Calculated properties

Task: estimate the r2SCAN+rVV10 result for tetragonal (P42/nmc) ZrO2 co-doped with 3.12 at.% Ge and 3.12 at.% Sn (cation basis) (zero pressure, one Zr30GeSnO64 SQS).
Answer: mean Bader charge of Ge 2.49 e, mean Bader charge of Zr 2.70 e, mean Bader charge of Sn 2.59 e and mean Bader charge of O -1.34 e